First-principles data

| crystal | symmetry | system | method | result | experimental value |
|---|---|---|---|---|---|
| Ti2Cr2GaC3 | P63/mmc, hexagonal | - | GGA-PBEsol | density 6.10 g/cm³; energy above competing phases -7 meV/atom; states at Fermi level 0.55 per eV per atom | - |
| Mn3FeRuW3O16 | C2, monoclinic | - | r²SCAN+U | formation energy -2.02 eV per atom | - |
| hexagonal GaTe | P63/mmc, hexagonal | NM calculation | r²SCAN+rVV10 | density 5.38 g/cm³; cohesive energy 3.18 eV/atom | GaTe (monoclinic, C2/m): density 5.44 g/cm³ |
| Ba2C3 | C2/m, monoclinic | - | HSE | calculated band gap 1.10 eV | - |